{"formula": "an O vacancy with added N near the interface of amorphous ZrO2 on amorphous SiO2", "case": "0.3 Å into the amorphous ZrO2 from interface 1", "xc": "TASK", "remark": "one site in one model; a metastable level in HSE06; the glass itself may hold the carrier; the defect moves or rebonds away from this site; includes a wider rearrangement of the stack; the same calculation in HSE06 missed its lab check", "Et − Ev (+2/+1), a-ZrO2 [eV]": 0.50}
{"formula": "interstitial O near the a-ZrO2/a-Al2O3 interface", "case": "0.9 Å into the amorphous Al2O3 from interface 1, bonded to 2 Al + 1 Zr at charge +2, bonded to 3 Al at charge -2", "xc": "r2SCAN", "remark": "one site in one model; a metastable level in HSE06; not converged with the cell's size; its depth differs with its charge; the same calculation in HSE06 missed its lab check", "Et − Ev (-1/-2), a-ZrO2 [eV]": 0.87}